Computed values

β-Li3N | DFT-r2SCAN | avg. Bader charge (Li): 0.84 e | avg. Bader charge (N): -2.51 e
orthorhombic MoRh5Pt6 in Immm, No. 71 | DFT-r2SCAN | avg. Bader charge (Mo): 1.26 e | avg. Bader charge (Rh): 0.11 e | avg. Bader charge (Pt): -0.30 e
Sc4Pd3Ge in R-3m | DFT-r2SCAN | avg. Bader charge (Sc): 1.57 e | avg. Bader charge (Pd): -1.59 e | avg. Bader charge (Ge): -1.52 e
orthorhombic BaGaBi3 in Pmn2_1, No. 31 | r²SCAN+rVV10 | avg. Bader charge (Ba): 1.27 e | avg. Bader charge (Ga): -0.06 e | avg. Bader charge (Bi): -0.40 e
monoclinic Pd4AuSb in C2/m, No. 12 | DFT-r2SCAN | avg. Bader charge (Pd): -0.11 e | avg. Bader charge (Au): -0.23 e | avg. Bader charge (Sb): 0.66 e
BaSiF6 in R-3m | DFT-r2SCAN | avg. Bader charge (Ba): 1.81 e | avg. Bader charge (Si): 3.41 e | avg. Bader charge (F): -0.87 e
monoclinic La8CoAg2 in C2/m, No. 12 | DFT-r2SCAN | avg. Bader charge (La): 0.65 e | avg. Bader charge (Co): -1.78 e | avg. Bader charge (Ag): -1.72 e
hexagonal La10In3Sn3 in P-62m, No. 189 | DFT-r2SCAN | avg. Bader charge (La): 1.12 e | avg. Bader charge (In): -1.81 e | avg. Bader charge (Sn): -1.93 e
Sr4FeRh2O9 in P321 | r²SCAN+U | avg. Bader charge (Sr): 1.62 e | avg. Bader charge (Fe): 1.78 e | avg. Bader charge (Rh): 1.37 e | avg. Bader charge (O): -1.22 e
Al2Am6SiS14 in P3 | DFT-r2SCAN | avg. Bader charge (Al): 2.35 e | avg. Bader charge (Am): 1.80 e | avg. Bader charge (Si): 2.72 e | avg. Bader charge (S): -1.30 e
monoclinic TaSe2 in Pm, No. 6 | r²SCAN+rVV10 | avg. Bader charge (Ta): 1.64 e | avg. Bader charge (Se): -0.82 e
Mg2AgGa in P4/mmm | DFT-r2SCAN | avg. Bader charge (Mg): 1.56 e | avg. Bader charge (Ag): -1.57 e | avg. Bader charge (Ga): -1.55 e